Simulation summary

Q: What does HSE06 hybrid DFT give for Fr2MgSeS (space group Ima2, no. 46)?
A: The volume is 37.3 Å³ per atom.

Task: estimate the HSE03 result for the point defect As_Ge (site 6 of 8) in SnGe2 (space group Cm, no. 8) (1 in every 24 substituted).
Answer: density of states within about 0.4 eV of the Fermi level 0.144 states/eV per atom

Q: What does HSE06 hybrid DFT give for CsKSe (space group P4/nmm)?
A: The theoretical band gap is 2.90 eV.

Task: estimate the MACE-MPA-0+D3(BJ) (machine-learned potential) result for Ba2Sr2HfSnS8 (space group Pm).
Answer: highest zone-centre vibration of the computed cell 399.7 cm⁻¹

Q: What does HSE06 hybrid DFT give for Mn2ZnGa9 (space group Cm, no. 8) (closely spaced impurity pair) (remark: doubtful: it includes the strain energy of another functional's geometry)?
A: The interaction energy of the pair (negative for attraction) is -0.011 eV.

Q: What does rVV10 give for Sb substituting for Sn in Hf3Sn2S2Se8 (space group P-3m1) (1 in 6)?
A: The substitution energy is 0.75 eV.

Q: What does MGGAC give for CrZn8 (space group I4/mmm)?
A: The magnetic moment is 0.40 μB per atom.

Task: estimate the rev-vdW-DF2 result for a 2D form of bismuth tellurochloride (space group P63mc, no. 186) (3 ML) (remark: doubtful: the gap is so narrow that the bands may be inverted).
Answer: hole mass (harmonic mean over directions) 1.549 m_e

Q: What does r2SCAN meta-GGA give for the (10-10) Rb2AgCoCl6 surface (space group P-3m1, no. 164) (d_slab = 5.9 Å)?
A: The ionization energy is 5.07 eV.

Task: estimate the WC result for the (010) surface of CoPdAu2Sn4 (space group C2/m) (4.1 Å film).
Answer: theoretical band gap 0.00 eV

Task: estimate the HSEsol result for BaMgPt2Zn (space group I-4m2).
Answer: density of states within about 0.4 eV of the Fermi level 0.284 states/eV per atom

Task: estimate the r2SCAN-L result for Co substituting for Mo in Mo2GaC MAX phase (space group P63/mmc) (1 in 16).
Answer: density of states within about 0.4 eV of the Fermi level 0.595 states/eV per atom

Q: What does SevenNet-0 (machine-learned potential) give for the (110) bismuth pyrotitanate surface (space group C2/m, no. 12) (d_slab = 5.6 Å)?
A: The surface energy is 0.57 J/m².

Task: estimate the HSE03 result for the point defect Al_Co (q = 0) (site 1 of 2) in Ti2IrRhCo2Al2 (space group P-4m2, no. 115) (supercell of 32 atoms).
Answer: density of states within about 0.4 eV of the Fermi level 0.261 states/eV per atom, spin polarisation near the Fermi level 92.32 %, net spin moment of the cell 8 μB and largest spin moment on one atom 1.641 μB

Task: estimate the PET-OMat-S (machine-learned potential) result for Mo12Co3Ir (space group Fm-3).
Answer: bulk modulus 254 GPa

Q: What does r2SCAN meta-GGA give for the (10-10) Cd5ZnSe6 surface (space group P31m, no. 157) (d_slab = 19.1 Å)?
A: The ionization energy is 5.95 eV.

Q: What does PET-MAD-S 1.6 (machine-learned potential) give for the (100) surface of TaB2 (space group I41/amd) (4.8 Å film)?
A: The surface energy is 2.81 J/m².

Q: What does DFT-LDA give for a neutral Au-on-Bi antisite in AuNiBi (space group F-43m) (24-atom cell)?
A: The density of states within about 0.4 eV of the Fermi level is 0.591 states/eV per atom.

Q: What does DFT-LDA give for In3Ga6As8Te (space group Cm) (close pair) (remark: doubtful: it includes the strain energy of another functional's geometry)?
A: The interaction energy of the pair (negative for attraction) is 0.260 eV.

Task: estimate the HSE06 hybrid DFT result for the (11-20) surface of AgGaTe2 (space group R3m) (8.9 Å film) (remark: doubtful: it includes the strain energy of another functional's geometry).
Answer: surface energy 0.07 J/m²

Task: estimate the r2SCAN meta-GGA result for CdSnWO6 (space group P42nm, no. 102).
Answer: volume 12.4 Å³ per atom

Q: What does GW (G0W0@r2SCAN) give for Re2SSe2Te (space group P-1, no. 2)?
A: The theoretical smallest direct gap is 1.627 eV.

Task: estimate the r2SCAN meta-GGA result for a neutral Rh vacancy in YbRhIn5 (space group P4/mmm) (28-atom cell).
Answer: mean outward shift of the defect site's first shell of neighbours -0.053 Å and largest shift of a host atom 0.053 Å

Task: estimate the AM05 result for a neutral La vacancy (3-fold site) in La8As5P (space group I-4) (28-atom cell).
Answer: density of states within about 0.4 eV of the Fermi level 0.793 states/eV per atom

Q: What does DFT (PBEsol) give for the (010) MnFe2Co2 surface (space group Fmmm, no. 69) (d_slab = 7.9 Å) (remark: doubtful)?
A: The magnetic moment is 1.58 μB per atom.

Q: What does r2SCAN meta-GGA give for Rh substituting for Cu in Pt2CuAl (space group P4/mmm) (1 in 8)?
A: The density of states within about 0.4 eV of the Fermi level is 0.329 states/eV per atom.

Task: estimate the DFT-LDA result for Cd substituting for Al in MoSi2-type Au2Al (space group I4/mmm) (1 in 16).
Answer: density of states within about 0.4 eV of the Fermi level 0.262 states/eV per atom

Task: estimate the r2SCAN meta-GGA result for Nb8N (space group P42/mnm, no. 136).
Answer: lattice constant a 9.603 Å and lattice constant c 3.263 Å

Task: estimate the MS1 result for Ga2Al2S2Te3Se (space group P1, no. 1) (remark: doubtful: it includes the strain energy of another functional's geometry).
Answer: energy of mixing from GaAlSSe2 and GaAlSTe2 in the Cc structure 10.34 meV/atom

Task: estimate the BEEF-vdW result for Y substituting for Sc (site 1 of 2) in CaSc4Se5 (space group C2/m) (1 in 12).
Answer: density of states within about 0.4 eV of the Fermi level 0.513 states/eV per atom

Q: What does rev-vdW-DF2 give for TiAuAl2 (space group P4/mmm, no. 123) (remark: doubtful: it includes the strain energy of another functional's geometry)?
A: The formation energy is -0.54 eV per atom.

Q: What does DFT-LDA give for ScAlTaNbO8 (space group Cm, no. 8) (remark: doubtful: it includes the strain energy of another functional's geometry)?
A: The energy of mixing from Al2TaNbO8 and Sc2TaNbO8 in the Cm structure is 26.04 meV/atom.